Calculated properties

| Compound | Functional | Remark | Thermodynamic energy threshold E_thr at 0 K [eV] |
|---|---|---|---|
| gas-phase dissociative electron attachment e⁻ + ZnCl(OiPr) → ZnCl⁻ + OiPr | r²SCAN-D4//ωB97X-D3(BJ) | not checked against measurements | 1.40 |